First-principles data

formula & case & functional & remark & quadrupole coupling C_Q of ¹¹⁵In [MHz] \\
\hline
a-InGaZnO4 at a low density of 5.53 g/cm³ & In atom (bonded to 5 O at 2.08 to 2.17 Å), non-defective cell, melt-quench realization 1 & r2SCAN with semicore states & such values missed their lab check, which had only other elements; a learned potential made the glass & -198 \\